Simulation summary

ωB97M-V//ωB97X-D3(BJ) gives the bimolecular gas-phase exchange Ni(CH2CHCH2)2 + Al(CH3)3 → Ni(CH2CHCH2)(CH3) + Al(CH2CHCH2)(CH3)2 (remark: not checked against measurements) a H(products) − H(reactants) at 298 K of 136.0 kJ mol⁻¹, a reaction Gibbs free energy (T = 100 °C, p = 1 bar) of 123.5 kJ mol⁻¹, a reaction Gibbs free energy (T = 200 °C, p = 1 bar) of 119.6 kJ mol⁻¹, a reaction Gibbs free energy (T = 300 °C, p = 1 bar) of 115.6 kJ mol⁻¹ and a reaction Gibbs free energy (T = 400 °C, p = 1 bar) of 111.5 kJ mol⁻¹.
ωB97M-V//PBE0-D3(BJ) predicts that the gas-phase reaction Sn(tBu)(NMe2)3 → SnH(tBu)(NMe2)2 + MeN=CH2 (remark: not checked against measurements) has a molar enthalpy of reaction, Δ_rH_m, at 298 K of 97.2 kJ mol⁻¹, a free energy change ΔG for the reaction at 298 K, 1 bar of 44 kJ mol⁻¹, a free energy change ΔG for the reaction at 500 K, 1 bar of 6 kJ mol⁻¹ and a free energy change ΔG for the reaction at 700 K, 1 bar of -32 kJ mol⁻¹.
rev-vdW-DF2//PBE0-D3(BJ) gives the gas-phase reaction Al(C2H5)2(dmap) → Al(dmap) + CH3CH2CH2CH3 (dmap: 1-dimethylamino-2-propoxide) (remark: not checked against measurements) a 298 K enthalpy of reaction of 110.3 kJ mol⁻¹.
PBE0-D3(BJ) gives the gas-phase reaction SeH(OtBu) → Se + tBuOH (remark: not checked against measurements) a molar enthalpy of reaction, Δ_rH_m, at 298 K of 96.3 kJ mol⁻¹ and a ΔS_rxn at 298 K and 1 bar of 124 J/(mol K).
ωB97M-V//PBE0-D3(BJ) predicts that the gas-phase reaction MoF5 + SiH4 → MoHF4 + SiH3F (remark: not checked against measurements) has a molar enthalpy of reaction, Δ_rH_m, at 298 K of -31.4 kJ mol⁻¹, a free energy change ΔG for the reaction at 298 K, 1 bar of -35 kJ mol⁻¹, a free energy change ΔG for the reaction at 500 K, 1 bar of -38 kJ mol⁻¹ and a free energy change ΔG for the reaction at 700 K, 1 bar of -41 kJ mol⁻¹.
ωB97M-V//ωB97X-D3(BJ) predicts that the gas-phase ligand exchange VCl4 + AlH3 → VHCl3 + AlH2Cl (remark: not checked against measurements) has a H(products) − H(reactants) at 298 K of -42.7 kJ mol⁻¹, a reaction Gibbs free energy (T = 100 °C, p = 1 bar) of -55.1 kJ mol⁻¹, a reaction Gibbs free energy (T = 200 °C, p = 1 bar) of -58.5 kJ mol⁻¹, a reaction Gibbs free energy (T = 300 °C, p = 1 bar) of -61.8 kJ mol⁻¹ and a reaction Gibbs free energy (T = 400 °C, p = 1 bar) of -65.2 kJ mol⁻¹.
ωB97M-V//ωB97X-D3(BJ) gives the gas-phase protolysis CoCp2 + HCOOH → Co(HCOO)Cp + CpH (remark: this method missed its lab check on transition metals' reaction enthalpies) a H(products) − H(reactants) at 298 K of 8.5 kJ mol⁻¹, a reaction Gibbs free energy (T = 100 °C, p = 1 bar) of -6.8 kJ mol⁻¹, a reaction Gibbs free energy (T = 200 °C, p = 1 bar) of -10.8 kJ mol⁻¹, a reaction Gibbs free energy (T = 300 °C, p = 1 bar) of -14.7 kJ mol⁻¹ and a reaction Gibbs free energy (T = 400 °C, p = 1 bar) of -18.5 kJ mol⁻¹.
CCSD(T)//ωB97X-D3(BJ) predicts that the gas-phase oxidative addition RhCl(PF3) + NH3 → RhH(NH2)Cl(PF3) (remark: the same calculation in ωB97M-V missed its lab check on transition metals' reaction enthalpies; a species has a lower, rearranged form) has a H(products) − H(reactants) at 298 K of -56.7 kJ mol⁻¹.
PBE0-D3(BJ)//ωB97X-D3(BJ) predicts that the ligand-exchange channel leading from Si(CH3)3(N(CH3)2) + AlCl3 to SiCl(CH3)2(N(CH3)2) + Al(CH3)Cl2 in the gas phase (remark: not checked against measurements) has a H(products) − H(reactants) at 298 K of 14.4 kJ mol⁻¹.
PBE0-D3(BJ) gives the gas-phase reaction In(vinyl)Cl2 → InHCl2 + C2H2 (remark: not checked against measurements) a molar enthalpy of reaction, Δ_rH_m, at 298 K of 181.7 kJ mol⁻¹ and a ΔS_rxn at 298 K and 1 bar of 137 J/(mol K).
RPBE//PBE0-D3(BJ) gives the gas-phase reaction SiI3OC(CH3)(CHC(CH3)(O)) → CH3CCC(CH3)O + SiI3OH (remark: not checked against measurements) a 298 K enthalpy of reaction of 86.9 kJ mol⁻¹.
PBE0-D3(BJ) gives the gas-phase reaction AlH2(CH3O) → AlH3 + HCHO (remark: the same calculation in ωB97M-V missed its lab check) a 298 K enthalpy of reaction of 229.4 kJ mol⁻¹ and a ΔS_rxn (298 K, 1 bar) of 131 J/(mol K).
ωB97M(2)//PBE0-D3(BJ) predicts that the gas-phase reaction CH2CHOH → CH2CHO + H (remark: not checked against measurements) has a 298 K enthalpy of reaction of 355.5 kJ mol⁻¹.
ωB97M-V//ωB97X-D3(BJ) predicts that the gas-phase reaction CH3C(O)OH + SiH(OSiH3)3 → H2 + Si(OSiH3)3(OC(O)(CH3)) (second reactant: a molecular model of a hydride; surface modeled: silica) (remark: not checked against measurements) has a H(products) − H(reactants) at 298 K of -110.3 kJ mol⁻¹, a reaction Gibbs free energy (T = 100 °C, p = 1 bar) of -87.3 kJ mol⁻¹, a reaction Gibbs free energy (T = 200 °C, p = 1 bar) of -81.7 kJ mol⁻¹, a reaction Gibbs free energy (T = 300 °C, p = 1 bar) of -76.4 kJ mol⁻¹ and a reaction Gibbs free energy (T = 400 °C, p = 1 bar) of -71.5 kJ mol⁻¹.
PBE0-D3(BJ)//ωB97X-D3(BJ) gives the gas-phase ligand exchange ZrF4 + Al(CH3)3 → Zr(CH3)F3 + Al(CH3)2F (remark: not checked against measurements) a H(products) − H(reactants) at 298 K of 17.7 kJ mol⁻¹.
CCSD(T)//PBE0-D3(BJ) gives the gas-phase reaction RhCl(PF3)2 + NH3 → Rh(NH2)(PF3)2 + HCl (remark: not checked against measurements) a molar enthalpy of reaction, Δ_rH_m, at 298 K of 78.2 kJ mol⁻¹.
ωB97M-V//ωB97X-D3(BJ) predicts that the oxidative addition step from Ru(dmbd)(CO)2 and SiH2Cl2 to Ru(SiH2Cl)(dmbd)Cl(CO)2 (gas phase) (dmbd: 2,3-dimethylbutadiene) (remark: this method missed its lab check on transition metals' reaction enthalpies) has a H(products) − H(reactants) at 298 K of -69.6 kJ mol⁻¹, a reaction Gibbs free energy (T = 100 °C, p = 1 bar) of -0.8 kJ mol⁻¹, a reaction Gibbs free energy (T = 200 °C, p = 1 bar) of 17.5 kJ mol⁻¹, a reaction Gibbs free energy (T = 300 °C, p = 1 bar) of 35.7 kJ mol⁻¹ and a reaction Gibbs free energy (T = 400 °C, p = 1 bar) of 53.6 kJ mol⁻¹.
PW6B95-D3(BJ)//ωB97X-D3(BJ) predicts that the gas-phase reaction Al(CH3)3 + Si(O)(OSiH3)2 → Al(OSi(CH3)(OSiH3)2)(CH3)2 (second reactant: a molecular model of a silanone, which is an Si=O; surface modeled: silica) (remark: not checked against measurements; the new group bends back onto the metal, which a surface may not allow) has a H(products) − H(reactants) at 298 K of -371.2 kJ mol⁻¹.
CCSD(T)//PBE0-D3(BJ) predicts that the gas-phase reaction B(OiPr)3 + H2O → B(OH)(OiPr)2 + iPrOH (remark: not checked against measurements) has a molar enthalpy of reaction, Δ_rH_m, at 298 K of 10.0 kJ mol⁻¹.
PBE0-D3(BJ)//ωB97X-D3(BJ) gives the gas-phase reaction Si(CH3)3(NHSi(CH3)3) + Si(O)(OSiH3)3 → Si(CH2)(CH3)2(NHSi(CH3)3) + Si(OH)(OSiH3)3 (second reactant: a molecular model of a non-bridging oxygen, which is an Si-O radical; surface modeled: silica) (remark: not checked against measurements) a H(products) − H(reactants) at 298 K of -84.0 kJ mol⁻¹.
PBE0-D3(BJ) gives the gas-phase reaction AsH2(hmds) → AsH + SiMe3(NHSiMe3) (hmds: bis(trimethylsilyl)amido) (remark: not checked against measurements) a molar enthalpy of reaction, Δ_rH_m, at 298 K of 121.2 kJ mol⁻¹ and a ΔS_rxn at 298 K and 1 bar of 167 J/(mol K).
PBE0-D3(BJ)//ωB97X-D3(BJ) gives the bimolecular gas-phase exchange IrCl(CO)3 + AlH3 → IrH(CO)3 + AlH2Cl (remark: not checked against measurements) a H(products) − H(reactants) at 298 K of -95.6 kJ mol⁻¹.
r2SCAN-D4//PBE0-D3(BJ) predicts that the gas-phase reaction In(OEt) → InH + MeCHO (remark: not checked against measurements) has a molar enthalpy of reaction, Δ_rH_m, at 298 K of 169.9 kJ mol⁻¹.
CCSD(T)//ωB97X-D3(BJ) predicts that the gas-phase reaction MoCl5 + SiF(OSiH3)3 → MoCl4F + SiCl(OSiH3)3 (second reactant: a molecular model of a fluoride; surface modeled: silica) (remark: not checked against measurements) has a H(products) − H(reactants) at 298 K of 51.2 kJ mol⁻¹.